When an O atom (bonded to 1 In and 2 Ga; 2.75 Å from the defect) at interstitial H (charge -1; as a hydroxyl; nearest metals Ga at 2.2 Å, Zn at 2.2 Å, Ga at 2.5 Å, Zn at 2.6 Å and In at 3.1 Å) in a-In–Ga–Zn–O with cation ratio In:Ga:Zn = 4:2:3 is calculated with r2SCAN (remark: such values missed their lab check; a learned potential made the glass; metals trap two of the electrons, and in HSE06 such forms are almost never as stable as charge +1; includes a lasting rearrangement of the glass), the ¹⁷O quadrupole coupling C_Q (eQV_zz/h) is 4.37 MHz and the asymmetry parameter η of the electric field gradient tensor is 0.28.
We ran optB88-vdW//rev-vdW-DF2 on the reaction Ni(acac)* + H* → Ni* + Hacac* on Al/Ni-terminated NiAl(110) (Hacac: acetylacetone (enol), acac: acetylacetonate) (remark: this method puts whole depositions too far uphill) and found that its reaction energy at infinite separation of the adsorbed species is 1.14 eV.
We ran ωB97M(2)//PBE0-D3(BJ) on the gas-phase reaction InCl2(NC4H8) → InCl2 + NC4H8 (NC4H8: pyrrolidino) (remark: not checked against measurements) and found that its BDE at 298 K is 235.0 kJ/mol.
When the reaction Ta(CH3)(NH3)Cl2* → Ta(NH3)Cl2* + CH3* on N-terminated ε-TaN(10-11) is calculated with optB88-vdW//rev-vdW-DF2 (remark: this method puts whole depositions too far uphill), the reaction energy at infinite separation of the adsorbed species is -0.51 eV.
We ran DD-RSH-CAM on interstitial Cr (Crᵢ) in cubic zinc telluride (remark: the guest may have taken a host atom's site) and found that its d_NN(Cr–Zn) at q = 0 is 2.52 Å.
When P at the N position (P_N) in wurtzite aluminium nitride (P6₃mc, hexagonal) (in its lowest form at each charge) is calculated with DD-r2SCAN (remark: not checked against measurements), the algebraically smallest eigenvalue of P_ij, the elastic dipole tensor, in the 0 charge state (positive if the crystal expands) is 20.3 eV, the middle principal value of the elastic dipole tensor P_ij at q = 0 (positive = expands the crystal) is 21.3 eV and the largest principal value of the elastic dipole tensor in charge state 0 (positive for lattice expansion) is 21.3 eV.
We ran scalar-relativistic PBE0 on a two-atom system of uncharged Cr and Lu in free space (lowest electronic state found, classical scattering by the repulsive part of the potential, by centre-of-mass energy) (remark: not checked against measurements) and found that its σ_MT(E = 100 eV) is 3.87 Å², its σ_MT(E = 300 eV) is 2.52 Å², its σ_MT(E = 1000 eV) is 1.46 Å² and its σ_MT(E = 3000 eV) is 0.798 Å².
When Sb on W's site in 2H-WS2 (P63/mmc) is calculated with HSE06 (remark: a charge may not be stable; this method missed its lab check), the lowest stable net charge is -2 e.
We ran B2GP-PLYP-D3(BJ)//ωB97X-D3(BJ) on the gas-phase ion-pair formation e⁻ + PCl2(NHMe) → PCl2⁻ + NHMe⁺ (rearranged) + e⁻ (remark: not checked against measurements) and found that its thermodynamic threshold (T = 0 K) is 7.70 eV.
We ran RPBE ΔSCF on r2SCAN+rVV10 geometries on a Cl atom (bonded to Sn, and to Ru of the surface; Cl-Sn 2.73 Å, Cl-surface Ru 2.48 Å) of intact adsorbed SnCl4 on bare RuAl(110) (coverage 1.00 per nm²) (remark: its lab check passed, but had no case like this; partly dissociated, with a bond stretched by over 18%; at best metastable, as a reacted form is lower) and found that its Cl 2p3/2 BE (vs. E_F, one-point calibration to experiment) is 197.97 eV.
We ran r2SCAN+rVV10 on the reaction Ni* + en(g) → Ni(en)* (en = ethylenediamine) at a top Ni atom (originally bonded to 5 Cl) on (10-14) surface of NiCl₂ (1.44 nm² cell) (remark: not checked against measurements) and found that its ΔE of ligand uptake is -2.23 eV.
When CHCC* → CH* + C2* on Si-terminated tetragonal MoSi₂(112) is calculated with r2SCAN+rVV10//rev-vdW-DF2 (remark: the same calculation in rev-vdW-DF2 missed its lab check; the surface itself rearranges; a much lower path may exist), the activation barrier relative to the adsorbed reactant is 2.21 eV.
When the step NbI₂* + H* → NbI* + HI* on NbSi₂(10-12) with Si termination is calculated with harmonic transition-state theory on RPBE//rev-vdW-DF2 (remark: the surface itself rearranges; a lower path, on which other bonds change too, may exist), the common logarithm of the rate constant of the forward reaction in s⁻¹ per site, at 200 °C and unit coverages is -7.4, the common logarithm of the rate constant of the forward reaction in s⁻¹ per site, at 300 °C and unit coverages is -3.7, the common logarithm of the rate constant of the forward reaction in s⁻¹ per site, at 400 °C and unit coverages is -1.1 and the log10 of the backward rate constant in site⁻¹ s⁻¹ at 300 °C and unit coverages is 6.1.
We ran ωB97M-V/SMD//B3LYP-D4 with 12 explicit outer waters on [In(C₆H₆O₇)(H₂O)₄]+ in aqueous media (pentagonal bipyramidal, singlet, ligand bound by 1 alcohol OH and 2 carboxyl O, protonated at carboxyl O and coordinated alcohol O; ligand, in any protonation state: citrate) and found that its total intrinsic atomic orbital (IAO) charge on the outer waters is 0.51 e.
We ran r2SCAN+rVV10 on a Cl atom (bonded to In; Cl-In 2.36 Å) of intact adsorbed InCl3 on amorphous Al₂O₃ surface at a coverage of 7.2 OH per nm² (coverage 0.90 per nm²) (remark: one small patch, and a learned potential made the glass; the surface is metastable, as it has a lower form; a bond of the surface opens) and found that its vertical offset Δz from the highest non-H atom of the pre-adsorption surface is 2.5 Å.
We ran PBEsol on polar orthorhombic (Pca21) Hf0.5Zr0.5O2 with Mg on 3.12% of the cation sites and compensating vacancies on 1.56% of the O sites (clamped to the polar phase's (001) plane at -1% biaxial strain, in its own lowest orientation, one quasi-random Zr16Hf15MgO63 cell) (remark: not checked against measurements) and found that its theoretical VBM–CBM gap (counting any defect levels) is 3.7 eV.
We ran rev-vdW-DF2 on the reaction CH3C(O)CHCHCHCH* + O* → CH3C(O)CHCHCHC* + OH* on Rh(211) (remark: this method missed its lab check) and found that its E_a relative to separately adsorbed reactants is 0.61 eV.
When the reaction COH* → CO* + H* on Si-terminated TaSi2(10-12) is calculated with optB88-vdW//rev-vdW-DF2 (remark: not checked against measurements), the reaction energy at infinite separation of the adsorbed species is -0.79 eV.
We ran r2SCAN on scandium-doped tetragonal HfO₂ (space group P42/nmc) with Sc on 12.5% of its cation sites and compensating vacancies on 3.12% of its O sites (stress-free, one quasi-random Hf28Sc4O62 cell) (remark: the same calculation in r2SCAN+rVV10 missed its lab check; the tetragonal cell is distorted, and is tetragonal only on average) and found that its energy relative to the polar orthorhombic Pca2_1 phase is 15.5 meV per formula unit.
We ran LAK on r2SCAN geometries on an In atom (bonded to 6 O; 3.86 Å from the defect) at interstitial H (charge +1; as a hydroxyl; nearest metals Zn at 2.3 Å, In at 2.6 Å, In at 2.6 Å, Zn at 2.6 Å and In at 2.9 Å) in amorphous In-Zn oxide (In:Zn = 2:1) (remark: such values missed their lab check, which had only other elements; a learned potential made the glass) and found that its ¹¹⁵In C_Q is -188 MHz.
We ran HSE06 on interstitial Mg (Mgᵢ) in bixbyite indium sesquioxide (charge +2) and found that its radial distance R of the 3 nearest O atoms from Mg is 2.09 Å, its k_stretch(Mg–O) for the 3 nearest O atoms is 1.7 eV/Å², its Mg–O distance (4th to 6th nearest O atoms) is 2.23 Å, its radial spring constant between magnesium and the 4th to 6th closest oxygen atoms is -0.7 eV/Å², its nearest-neighbor Mg–In distance is 2.63 Å and its bond-stretching force constant k between Mg and its nearest In neighbor is 6.1 eV/Å².
We ran r2SCAN+rVV10 on a freestanding (-111)-oriented monoclinic HfO₂ (P21/c) thin film with a thickness of 5 cation layers (with 2 × (O replaced by 2 F) on each face per 44 Å² cell) (remark: not checked against measurements) and found that its γ_surf (mean of both faces, relative to the crystal and free HF and H2O at 0 K) is -0.1 J/m^2, its relative energy (references: monoclinic P21/c bulk, free HF and free H₂O, 0 K) is -27.8 meV per cation, its E_sub per substitution of 2 F for one O on the pristine slab, using HF and producing H₂O (negative when energetically favoured) is -2.185 eV, its abs(E_vac(top face) − E_vac(bottom face)) is 0.00 eV and its change in ionization potential relative to the bare film (from the bulk VBM, averaged over both surfaces) is 1.03 eV.
We ran r2SCAN-D4//ωB97X-D3(BJ) on the exit-channel complex of the gas-phase PtCl₂(CO)₂ + H → PtCl(CO)₂ + HCl abstraction (doublet) (remark: not checked against measurements; strong spin-orbit coupling is left out) and found that its enthalpy change from the free reactants at 298 K is -116.4 kJ/mol.
When a Si-on-C antisite complexed with interstitial C (Si_C–Cᵢ) in 4H-carborundum (P6₃mc, hexagonal) (4H polytype, charge 0, on the C site with 4 Si at 1.89 Å, atom: C with 4 Si at 1.90 to 1.92 Å, 3.3 Å from the defect) is calculated with PBEsol ΔSCF on r2SCAN geometries (remark: such values missed their lab check), the C 1s BE shift referenced to the same crystallographic site in the pristine host is 0.26 eV and the C 1s core-level binding energy shift relative to the average over C sites in the perfect crystal is 0.29 eV.
When the reaction SbH3(g) → SbH2* + H* (dissociative adsorption) at the two atoms of one dimer (bare Ge and bare Ge) on otherwise hydrogen-covered silicon (001)-(2×1) surface (2.36 nm² cell) is calculated with HSE06-D3(BJ)//r2SCAN+rVV10 with a CCSD(T) cluster correction (remark: not checked against measurements), the E_ads before reaction (negative = bound) is -0.83 eV and the E_rxn (product vs. separated reactants) is -2.33 eV.
We ran scalar-relativistic ωB97M-V on a two-atom system of uncharged Si and Cs in free space (lowest electronic state found, head-on collision, by centre-of-mass energy) (remark: not checked against measurements) and found that its distance of closest approach at 1 eV is 2.241 Å, its distance of closest approach at 3 eV is 2.033 Å, its distance of closest approach at 10 eV is 1.741 Å, its distance of closest approach at 30 eV is 1.454 Å, its distance of closest approach at 100 eV is 1.119 Å and its distance of closest approach at 300 eV is 0.819 Å.
We ran PBEsol on rescaled r2SCAN geometries on an additional N atom in a-Ta₂N (in one cell, at the most stable site, with nearby atoms Ta 2.08, Ta 2.09, Ta 2.10, Ta 2.18, Ta 2.28 Å away, without zero-point energy) (remark: not checked against measurements; a learned potential made the glass) and found that its incorporation energy per atom at the most stable site (N₂ gas reference) is -2.40 eV.
When Pd on a lattice site (Pd_Si) in diamond cubic elemental silicon (Fd-3m, cubic) (net spin 0 μB at charge 0 and 1 μB at charge -1) is calculated with DD-r2SCAN (remark: the spin is unsure), the trap level E_t − E_v (0/−1) is 0.85 eV and the trap depth E_c − E_t (0/−1) is 0.29 eV. Experiment gives Si (Fd-3m) a defect level above the valence band of 0.34 eV (for Pd, acceptor, deep level) and a defect level below the conduction band of 0.23 eV (for Pd, acceptor, substitutional).
When an O vacancy near the interface of amorphous HfO2 on monolayer WS2 (4.2 Å into the amorphous HfO2 from interface 1, at a site bonded to 3 Hf) is calculated with r2SCAN+rVV10 (remark: one site in one model; shallow levels aren't counted; a lower structure may be missing), the stable charge state across the band gap of monolayer WS₂ is 2 e.
We ran HSE06 (relaxed in HSE06) on an O vacancy in amorphous In-Ga-Zn oxide (In:Ga:Zn = 10:1:1) (177-atom sample no. 5) (remark: a learned potential made the glass; not checked against measurements; the RPA puts such levels lower in energy) and found that its CTL (+2/0) depth from the CBM, most stable site at each charge is -0.37 eV.
When breakdown of SiF₂CH₃ already adsorbed on iridium (111) into CH₃* and SiF₂* is calculated with r2SCAN+rVV10//rev-vdW-DF2 (remark: not checked against measurements), the reaction energy at infinite separation of the adsorbed species is -0.36 eV.
When Cl adatom on clean Ag(111) (coverage 0.87 per nm²) is calculated with vdW-DF2, the closest bonding distance of adsorbate Cl to surface Ag is 2.73 Å.